reaction Ni(iPr-dad)2(g) + 2/3 Si3H8(g) → NiSi2(s) + iPr-dad(g) + CH3CHCH2(g) + CH2CCH2(g) + 2 HCN(g) + 14/3 H2(g), iPr-dad: 1,4-diisopropyl-1,4-diazabutadiene | optB88-vdW//rev-vdW-DF2 (remark: this method missed its lab check, putting depositions too far uphill) | reaction energy (electronic) 5.17 eV | reaction free energy ΔG(T = 200 °C, pi = 1 bar for each gas) -1.35 eV | reaction free energy ΔG(T = 300 °C, pi = 1 bar for each gas) -2.51 eV | reaction free energy ΔG(T = 400 °C, pi = 1 bar for each gas) -3.68 eV
reaction Ti(N(CH3)2)3Cp(g) + 3 AlH3(N(CH3)3)(g) → Al3Ti(s) + 3 N(CH3)3(g) + 3 CH3NCH2(g) + 3/2 C2H4(g) + 3/2 H2(g) + 2 CH4(g) | rev-vdW-DF2 (remark: this method missed its lab check, putting depositions too far uphill) | reaction energy (electronic) 1.94 eV | reaction free energy ΔG(T = 200 °C, pi = 1 bar for each gas) -2.88 eV | reaction free energy ΔG(T = 300 °C, pi = 1 bar for each gas) -3.87 eV | reaction free energy ΔG(T = 400 °C, pi = 1 bar for each gas) -4.85 eV
reaction 3 Mo(C6H6)2(g) + SiH3N(CH3)2(g) → Mo3Si(s) + 6 C6H6(g) + CH3NCH2(g) + 2 H2(g) | rev-vdW-DF2 (remark: this method missed its lab check, putting depositions too far uphill) | reaction energy (electronic) -4.45 eV | reaction free energy ΔG(T = 200 °C, pi = 1 bar for each gas) -8.11 eV | reaction free energy ΔG(T = 300 °C, pi = 1 bar for each gas) -8.83 eV | reaction free energy ΔG(T = 400 °C, pi = 1 bar for each gas) -9.54 eV
the reaction MoO2(acac)2(g) + 4/3 O3(g) → Mo(s) + 10 CO(g) + 7 H2(g), acac: acetylacetonate | rev-vdW-DF2 (remark: this method missed its lab check, putting depositions too far uphill) | reaction energy (electronic) 5.79 eV | reaction free energy ΔG(T = 200 °C, pi = 1 bar for each gas) -6.21 eV | reaction free energy ΔG(T = 300 °C, pi = 1 bar for each gas) -8.30 eV | reaction free energy ΔG(T = 400 °C, pi = 1 bar for each gas) -10.40 eV